Computed values

diamond cubic Si (Fd-3m), Al on Si's site next to interstitial Fe, charge 0, spin 3/2, about Cs symmetry, nucleus: Si with 3 Si at 2.34 to 2.35 Å, 1 Al at 2.47 Å and 1 Fe at 2.76 Å, 2.76 Å from the atom with the most spin, mean of 2 alike
functional: r2SCAN on HSE06 geometries
remark: the isotropic part lacks core polarization
isotropic ²⁹Si hyperfine coupling a: -11.1 MHz
axial ²⁹Si hyperfine coupling b (A∥ = a + 2b): -0.75 MHz